Calculated properties

Crystal  Space group  Case  Method  Work function Φ [eV]
LaIn  -  slab cut parallel to the (110) plane, about 14 Å thick, with Ga for the outermost In  PBEsol  3.08
(100)-oriented IrPt$_{4}$Pd$_{3}$ surface  I4/mmm  3.9 Å film  PBEsol  5.56